compound; symmetry; system; functional; remark; result; experiment
InGaO₃; R3̄; (0001) surface plane, 9.5-Å-thick slab; PBE; -; computed smallest valence-to-conduction band gap at the same k-point 1.710 eV; bulk InGaO3 (β-Ga2O3 type, C2/m): band gap 3.3 eV (approximate)
Li₂ClF; P4/mmm; (110) surface plane, 11.8-Å-thick slab; LDA; -; CBM depth below vacuum 1.26 eV; -
NbVP₂; Imm2; (010) surface plane, 4.9-Å-thick slab; PET-MAD-S 1.6 (machine-learned potential); -; γ_surf 2.84 J/m^2; -
Mo₂Ga₅; P4/mbm; (100) surface plane, 13.7-Å-thick slab; PET-OMat-S (machine-learned potential); -; γ_surf 1.35 J/m^2; -
PbHfSi₃O₉; P6̄c2; -; LAK; -; reciprocal of the direction-averaged inverse hole effective mass 1.172 m₀; -
strontiofluorite (strontium difluoride); -; (311) surface plane, 10.6-Å-thick slab; r2SCAN+D3(BJ)-ATM; -; computed E_g 6.16 eV; -
GaAlSb2; P-4m2; -; PET-OMAD-S+D3(BJ) (machine-learned potential); -; atomic volume 27.9 Å³ per atom; -
GeSn₄SiN₈; Pm; -; PBEsol; -; computed E_g 0.82 eV; -
Bi2Sb4Te9; C2/m; -; PET-OMat-S+D3(BJ) (machine-learned potential); -; "G_H 16.27 GPa; Young's modulus E in the Hill approximation 42.04 GPa"; -
zinc-blende cadmium(II) oxide; -; (110) surface plane, 10.8-Å-thick slab; PBE+SOC; -; VBM depth below vacuum 5.43 eV; -
In₂GaAs₃; Imm2; (100) surface plane, 6.3-Å-thick slab; PET-MAD-S 1.6+D3(BJ) (machine-learned potential); -; γ_surf 0.76 J/m^2; -
chalcopyrite lithium indium ditelluride; I4̄2d; -; HSE06; -; computed smallest valence-to-conduction band gap at the same k-point 2.138 eV; band gap 1.46 eV (chalcopyrite)
Sc2BC2; -; (110) film, about 9 Å thick, with Li for the outermost Sc; PBEsol; -; DOS within ~0.2 eV of E_F 0.375 states/eV per atom; -
Cs₃HBr₂; P6̄m2; -; PET-OMat-S (machine-learned potential); -; ΔE_f -1.29 eV atom⁻¹; -
MnP-type ZrTe; Pnma; (100) surface, 3.7 Å film; PBE; -; work function 4.34 eV; -
Li₂TaNbS₆; R3; -; WC; doubtful: it includes the strain energy of another functional's geometry; ΔE_f -0.99 eV atom⁻¹; -